Computed values

Compound	Space group	Theory	Result
SrPb3F8	I4/mmm	PBE0	calculated smallest direct gap 6.96 eV; crystal density 6.92 g cm⁻³; formation energy with respect to competing phases 0 meV/atom
(H3O)Cs2(HSO4)(SO4)·H2O	P1	r2SCAN	calculated smallest direct gap 5.68 eV
Rb2MoBr6	I4/mmm	r2SCAN	calculated smallest direct gap 0.20 eV
K1 Na5 O3	Imm2	HSE06	calculated smallest direct gap 3.33 eV; crystal density 2.42 g cm⁻³